compound; symmetry; case; method; remark; result
BiCo2GaO5; Pca21; -; r2SCAN+U+rVV10; -; "max. atomic moment 2.46 Bohr magnetons; saturation magnetisation μ_0M_s 0.00 T; magnetic energy difference ΔE = E_other − EFM (lowest-energy other order) -54 meV per magnetic atom"
MnSc2HfSe6; No. 43; -; r2SCAN+rVV10; -; formation enthalpy -1.59 eV/atom
Li3Co3Ga4; No. 147; -; r2SCAN; the magnetic order is undecided; "max. atomic moment 1.87 Bohr magnetons; saturation magnetisation μ_0M_s 0.40 T; absolute value of the spin polarization at EF 15 %; magnetic energy difference ΔE = E_other − EFM (lowest-energy other order) 0.0 meV per magnetic atom"
La2CuNiO5; C2/c; (101) surface; r2SCAN+U; -; surface energy per unit area 1.01 J/m²
NiAlGe2; No. 139; -; r2SCAN; -; "ρ 6.01 g/cm^3; energy above the lowest-energy combination of other phases 151 meV/atom; atomisation energy per atom 4.19 eV/atom; electronic density of states at the Fermi level N(EF) 0.25 per eV per atom"
NaAuHfO3; No. 11; -; r2SCAN; -; net spin moment 0.00 Bohr magnetons per atom
Tl3LuCd4Zn6Mn2Sc2S18; No. 10; -; r2SCAN; -; "max. atomic moment 4.15 Bohr magnetons; saturation magnetisation μ_0M_s 0.00 T; magnetic energy difference ΔE = E_other − EFM (lowest-energy other order) -114 meV per magnetic atom"
RbK2LiGe2Si2; Pmmn; -; HSE06; -; theoretical band gap 1.96 eV